Computed values

Task: estimate the r²SCAN result for cubic nickel iron sulfide Ni2FeS4 in Fd-3m.
Answer: total magnetic moment per atom 0.3 μ_B/atom